Simulation summary

We ran r²SCAN+rVV10 on SiAsS (space group P-1) and found that its hole density of states mass is 1.6 m_e, its effective density of valence states at 300 K is 5.1e+19 per cm³ and its distance to the next valence band is 1.37 eV.